DFT results

compound	symmetry	case	theory	remark	result
β-SiC	-	Si on the C site, total magnetic moment 1 μB for q = +1 and 0 μB for q = 0	r²SCAN	such barriers missed their lab check, and real ones can be far lower	electron capture barrier Eb (classical, CCD, initial charge state q = +1) 1.23 eV
beta-Si3N4	-	C-for-Si substitution paired with a C-for-Si substitution, total spin moment of 1 μB in the -1 charge state and 0 μB in the -2 charge state, with a metastable structure in the -2 charge state	HISS	one charge is never the lowest (negative U); such barriers missed their lab check, and real ones can be far lower	electron capture barrier Eb (classical, CCD, initial charge state q = -1) 0.16 eV; Marcus barrier height for electron trapping at the defect with charge -1 0.03 eV
GaN	-	vacant Ga site paired with an Al-for-Ga substitution, total spin moment of 2 μB in the +1 charge state and 3 μB in the 0 charge state, with a metastable structure in the +1 charge state	HSE	may be a broken-symmetry spin state; the spin is unsure; the carrier changes its orbital on the way; such barriers missed their lab check, and real ones can be far lower	classical h⁺ capture barrier (CCD curve crossing, q_initial = 0) 0.02 eV; non-radiative hole-capture barrier by Marcus theory, starting from charge state 0 0.05 eV
monoclinic HfO2	P21/c	Ca on Hf's site next to interstitial H, net spin 0 μB at charge +1 and 1 μB at charge 0, in a metastable form at charge 0	HSE	one charge is never the lowest (negative U); the carrier changes its orbital on the way; one vibration describes it poorly; from an extrapolated curve; such barriers missed their lab check, and real ones can be far lower	electron capture barrier Eb (classical, CCD, initial charge state q = +1) 0.00 eV; Marcus barrier height for electron trapping at the defect with charge +1 0.06 eV